Simulation summary

When Au1 Sb1 Sn1 in P3m1 (at 6 GPa) is calculated with DFT (LDA), the calculated VBM–CBM gap is 0.00 eV.